{"compound": "bare TiN(100) versus amorphous SiO2 with 4.1 OH per nm²", "system": "initial uptake of bis(tert-butylimido)bis(dimethylamido)molybdenum after the inhibitor aniline (100 Pa; a full layer wherever it stays), precursor at 10 Pa", "method": "transition-state theory on optB88-vdW//r2SCAN+rVV10 (no better than guessing on published processes)", "remark": "r2SCAN+rVV10 missed its lab check on sticking probabilities; first steps on ideal surfaces, not a film's selectivity; one patch of a glass that a learned potential made; the slab has a lower form; this approach missed its lab check on selectivity; uptake on SiO2 may be too high; uptake on TiN(100) may be too low", "log10 of the uptake rate on TiN(100) over that on SiO2 (150 °C)": -66.1, "log10 of the uptake rate on TiN(100) over that on SiO2 (250 °C)": -55.6, "log10 of the uptake rate on TiN(100) over that on SiO2 (350 °C)": -48.4}
{"compound": "the reaction AlH(CH3)* → Al(CH3)* + H* on Al-terminated θ-CuAl2(001)", "method": "rev-vdW-DF2", "remark": "this method missed its lab check; the surface itself rearranges", "activation barrier from the adsorbed reactant [eV]": 0.50}
{"compound": "Co(NO)* on Si-terminated CoSi₂(111)", "method": "rev-vdW-DF2", "shortest bond from adsorbate Co to surface Si [Å]": 2.34, "shortest bond from adsorbate Co to surface Co [Å]": 2.65, "Co-N bond length within the adsorbate [Å]": 1.64, "N-O bond length within the adsorbate [Å]": 1.16}
{"compound": "[TiCl₆]²⁻(aq)", "system": "octahedral, spin multiplicity 1", "method": "B3LYP-D4/C-PCM with no outer waters", "bond length from Ti to Cl [Å]": 2.375}
{"compound": "wz-AlN with a cation-site B concentration of 8.33%", "system": "fully relaxed, single Al₄₄B₄N₄₈ SQS", "method": "r2SCAN+rVV10", "remark": "this method missed its lab check", "optical permittivity perpendicular to c": 4.27, "optical permittivity along c": 4.45}
{"compound": "cubic Cu", "space_group": "#225", "system": "isolated 0.76 nm thick (110) slab, 6-layer slab at 300 K, current in the [001] direction", "method": "RPBE on rescaled r2SCAN geometries", "remark": "not checked against measurements", "ballistic conductance per width [G₀/nm]": 9.84, "ballistic conductance per cross-sectional area [×10¹⁵ S/m²]": 0.979, "ratio to the bulk's ballistic conductance per area": 0.931, "ratio to the bulk's conductivity (at the same constant relaxation time)": 0.766}
{"compound": "surface reaction SiClF₃_ads → SiClF₂_ads + F_ads on NiSi(010) terminated by both Ni and Si atoms (axis convention b < a < c)", "method": "harmonic transition-state theory on rev-vdW-DF2", "remark": "this method missed its lab check on barriers", "log10 of the forward rate constant in s⁻¹ (200 °C)": 4.5, "log10 of the forward rate constant in s⁻¹ (300 °C)": 5.8, "log10 of the forward rate constant in s⁻¹ (400 °C)": 6.8, "log10 of the backward rate constant in s⁻¹ (300 °C, per site at unit coverages)": -1.3, "log10 of the reaction probability per collision from the gas (300 °C)": -8.0}
{"compound": "corundum (Al₂O₃)", "system": "Cd on the Al site (Cd_Al), -1 charge state, 1 × 10²⁰ defects per cm³, excluding scattering by free carriers, isotropic average", "method": "PBEsol (partly with r2SCAN force constants) + T-matrix and Boltzmann transport", "remark": "the same calculation in r2SCAN missed its lab check on dopants that give free carriers; the defect's scattering is probably a little low; may not be converged in the phonon mesh", "lattice thermal conductivity at 300 K (free paths limited by boundaries to 20 nm) [W/(m K)]": 10.5, "lattice thermal conductivity at 300 K (free paths limited by boundaries to 100 nm) [W/(m K)]": 15.8, "lattice thermal conductivity at 300 K (free paths limited by boundaries to 1000 nm) [W/(m K)]": 21.9}
{"compound": "CH3C(C)CH3 adsorbed on Ru(10-11)", "method": "rev-vdW-DF2", "net Bader charge on the adsorbate [e]": -0.54, "work function change on adsorption (one adsorbate per 0.93 nm²) [eV]": -0.61, "highest harmonic wavenumber of the adsorbate [cm-1]": 2986}
{"compound": "6-atom In cluster on a free-standing MoS₂ monolayer with 1/16 of the top-layer S atoms removed", "system": "most stable cluster geometry obtained, surface reaction not included", "method": "r2SCAN+rVV10", "remark": "this method missed its lab check; each separated part has a vacancy of its own; a larger cell may hold a lower, longer shape; the flat form isn't level", "binding energy per atom against isolated adatoms (positive if bound) [eV]": -0.39, "energy to detach one atom as an isolated adatom [eV]": -0.55, "energy to split into adsorbed clusters of 4 and 2 atoms [eV]": -0.92, "energy to split into adsorbed clusters of 3 and 3 atoms [eV]": -0.81}
{"compound": "CsRu2As2", "space_group": "I4/mmm", "method": "r2SCAN", "lattice constant a [Å]": 4.076, "lattice constant c [Å]": 14.694}
{"compound": "the reaction OBO* → BO* + O* on Rh(111)", "method": "harmonic transition-state theory on optB88-vdW//rev-vdW-DF2", "remark": "the same calculation in rev-vdW-DF2 missed its lab check on barriers", "log10 of the forward rate constant in s⁻¹ (200 °C)": -2.7, "log10 of the forward rate constant in s⁻¹ (300 °C)": 0.0, "log10 of the forward rate constant in s⁻¹ (400 °C)": 1.9, "log10 of the backward rate constant in s⁻¹ (300 °C, per site at unit coverages)": 4.4}
{"compound": "α-cristobalite SiO₂ cut along the (101) plane and hydroxylated to 4.9 Q³ Si–OH groups per nm²", "system": "etch step (*O)3SiH + HF(g) + H2O(g) → (*O)2SiHF + *OH + H2O(g) (HF breaking the Si-O back bond, with H2O as the proton's relay), computational cell spanning 1.63 nm² in the surface plane", "method": "RPBE//r2SCAN+rVV10", "remark": "not checked against measurements; a better way to the gas may need less", "desorption energy of the gaseous product [eV]": 0.23}
{"compound": "the reaction SiF(CH3)3* → SiF(CH3)2* + CH3* on Mo(110)", "method": "harmonic transition-state theory on optB88-vdW//rev-vdW-DF2", "remark": "the same calculation in rev-vdW-DF2 missed its lab check on barriers; a lower path, on which other bonds change too, may exist", "log10 of the forward rate constant in s⁻¹ (200 °C)": -4.1, "log10 of the forward rate constant in s⁻¹ (300 °C)": -1.3, "log10 of the forward rate constant in s⁻¹ (400 °C)": 0.7, "log10 of the backward rate constant in s⁻¹ (300 °C, per site at unit coverages)": -7.4, "log10 of the reaction probability per collision from the gas (300 °C)": -11.7}
{"compound": "aqueous cleavage of the Hf-O bond of Hf(OH)3-OTi(OH)3 (a cluster model of doped or mixed HfO2) by HCl", "system": "3 more waters included explicitly, 1 mol dm⁻³ etchant with its components already associated, metal first takes up the new ligand", "method": "PBE0-D3(BJ)/SMD//B3LYP-D4", "remark": "this method missed its lab check; the change with temperature is unreliable; the metal has fewer neighbors than in many solids, so may react far more easily than its film; the metal may hold too few waters; ωB97M-V's barriers on metals are below measured ones; forms with a further bridge, which can be much lower, were left out", "log10 of the Eyring rate per bond in s⁻¹ (80 °C, 1 mol/L of preassociated etchant)": 1.9}
{"compound": "InGaZnO₄ in the amorphous state", "system": "O atom (bonded to 2 Ga and 1 Zn; 3.70 Å from the defect) at interstitial H (charge -1; as a hydroxyl; nearest metals Ga at 2.5 Å, Ga at 2.7 Å, In at 2.8 Å, Ga at 3.2 Å and Zn at 3.2 Å)", "method": "LAK on r2SCAN geometries", "remark": "such values missed their lab check; a learned potential made the glass; it may ionize in a larger cell; metals trap two of the electrons, and in HSE06 such forms are almost never as stable as charge +1; includes a lasting rearrangement of the glass", "quadrupole coupling C_Q of ¹⁷O [MHz]": 4.00}
{"compound": "free-standing (-111) slab of monoclinic (P21/c) ZrO₂ with 5 cation layers", "system": "pristine surfaces, ε_biaxial = -1.5%", "method": "one-shot HSE06 on r2SCAN+rVV10 orbitals and geometries", "remark": "not checked against measurements; the k-mesh can miss a band edge", "electron affinity (from the bulk band edge, mean of both faces) [eV]": 2.67}
{"compound": "amorphous HfO₂ film surface with an areal OH density of 6.7/nm²", "system": "reaction Hf(NMe2)4 → HfC8H24N4(H)* (in which the surface's O-H bond parts, with what it took from the surface in brackets; Hf(NMe2)4 = tetrakis(dimethylamido)hafnium) at a full inhibitor layer of 3-hexyne (bound by hexyne + H* → C6H11*; 2.5 per nm²), less one molecule per cell,, surface cell area 1.19 nm², p = 10 Pa", "method": "transition-state theory on HSE06-D3(BJ)//r2SCAN+rVV10", "remark": "not checked against measurements; an unconfirmed saddle; one patch of a glass that a learned potential made; the product can fall back, so it assumes a further step that takes 1 s; with estimated vibrations", "log10 of the net rate per site in s⁻¹, ignoring competing reactions (150 °C)": -2.7, "log10 of the net rate per site in s⁻¹, ignoring competing reactions (250 °C)": -6.1, "log10 of the net rate per site in s⁻¹, ignoring competing reactions (350 °C)": -8.5}
{"compound": "IrSi(011) slab with one Ag atom substituted at the Ir site 3.5 Å below its Si-terminated surface", "system": "indexed with b < a < c", "method": "r2SCAN+rVV10 on rescaled rev-vdW-DF2 geometries", "remark": "the same calculation in rev-vdW-DF2 missed its lab check on pure metals", "substitution energy (Ag taken from solid Ag, Ir returned to solid Ir) [eV]": 1.50}
{"compound": "H_i in a-In-Ga-Zn-O (In:Ga:Zn = 3:1:1)", "system": "number of atoms: 168, sample index: 4, Fermi level: CBM, reference: ½H₂", "method": "DD-PBE0", "remark": "a learned potential made the glass; not checked against measurements", "formation energy at the most stable site (charge +1) [eV]": -0.77, "formation energy at the most stable site (charge -1, counting only the hydride at -1) [eV]": 0.62}
{"compound": "amorphous In-Ga-Zn-O (In:Ga:Zn = 2:1:1)", "system": "In atom (bonded to 5 O; 2.09 Å from the defect) at an O vacancy (charge +2; the missing O was bonded to 3 In and 1 Zn; nearest metals In at 2.1 Å, In at 2.4 Å, Zn at 2.5 Å, In at 2.8 Å and Zn at 3.1 Å)", "method": "LAK on r2SCAN geometries", "remark": "such values missed their lab check, which had only other elements; a learned potential made the glass; includes a lasting rearrangement of the glass", "quadrupole coupling C_Q of ¹¹⁵In [MHz]": -183}
{"compound": "amorphous Si3N4 with 4.3 NH2 and 4.3 NH per nm²", "system": "reaction B2H6 → B2H6* (in which its B-H bond parts), 1.16 nm² cell", "method": "HSE06-D3(BJ)//r2SCAN+rVV10", "remark": "r2SCAN+rVV10 missed its lab check on barriers; its edge-sharing tetrahedra may be unusually reactive; one patch of a glass that a learned potential made; the slab has a lower form", "activation barrier (from the adsorbed state) [eV]": 0.12, "transition-state energy (relative to the separated reactants) [eV]": -0.33}
{"compound": "clean Ta(110) surface", "system": "surface Ta atom (bonded to H and 10 Ta, and to O of the adsorbate; level with the adsorbate-free surface's top heavy atom) beside reacted EtOH (split into C2H5O (on Ta) and H (on Ta)), adsorbed at an areal density of 0.81/nm²", "method": "r2SCAN+rVV10", "remark": "other products may be lower", "bond length Ta-H [Å]": 2.01, "shortest bond length Ta-Ta [Å]": 2.79, "longest bond length Ta-Ta [Å]": 3.29, "bond length Ta-O (to the adsorbate) [Å]": 2.20}
{"compound": "amorphous TiO₂ film surface with an areal OH density of 4.1/nm²", "system": "MoCl5 adsorbed on a full inhibitor layer of butylphosphonic acid (bound by BuPO3H2 + OH* → PC4H10O3* + H2O; 3.4 per nm²), cell footprint 1.46 nm²", "method": "r2SCAN+rVV10", "remark": "not checked against measurements; one patch of a glass that a learned potential made", "molecular adsorption energy (negative if bound) [eV]": -0.74}